Simulation summary

Task: estimate the transition-state theory on r2SCAN+rVV10 result for the reaction Si-H* + HfCl4 → Si-HfCl3* + HCl (ligand exchange on a hydrogen-ended surface) on Si(110), with one H on each top Si atom (1.25 nm² cell) (remark: not checked against measurements).
Answer: log10 of the rate of crossing the barrier in s⁻¹ (from the gas at 1 Torr, per free site, 100 °C) -22.4, log10 of the rate of crossing the barrier in s⁻¹ (from the gas at 1 Torr, per free site, 200 °C) -17.3, log10 of the rate of crossing the barrier in s⁻¹ (from the gas at 1 Torr, per free site, 300 °C) -13.9, log10 of the rate of crossing the barrier in s⁻¹ (from the gas at 1 Torr, per free site, 400 °C) -11.5, log10 of the rate constant of crossing the barrier in s⁻¹ (from the adsorbed state, 100 °C) -15.1 and log10 of the rate constant of crossing the barrier in s⁻¹ (from the adsorbed state, 200 °C) -9.1